First-principles data

CsVOBr4 in No. 5 by DFT (PBEsol) (remark: doubtful) → directionally averaged hole effective mass (harmonic mean) 2.305 m0
NaLi3Cu4S4 in No. 12 by r2SCAN meta-GGA → directionally averaged hole effective mass (harmonic mean) 0.348 m0, largest normal-mode wavenumber at the simulation cell's Brillouin-zone center 354.2 1/cm, NaCuS–LiCuS mixing energy (P63/mmc endmembers as reference) 5.868 meV/atom
Mg2PbHgTe4 in No. 156 by DFT-LDA (remark: doubtful) → directionally averaged hole effective mass (harmonic mean) 0.727 m0
Ag4C2SO5 in No. 6 by DFT (PBEsol) → directionally averaged hole effective mass (harmonic mean) 0.881 m0, G_VRH 9.97 GPa, E_VRH 28.05 GPa, largest normal-mode wavenumber at the simulation cell's Brillouin-zone center 1582 1/cm, Poisson's ratio (Voigt–Reuss–Hill average) 0.406, aggregate compressional wave velocity VP 3.320 km s⁻¹